PBEsol predicts that In2La4O [I4/mmm] has a formation energy of -1.1 eV/atom.

r²SCAN+U predicts that CaCu2La2O6 [I4/mmm] has a formation energy of -2.6 eV/atom.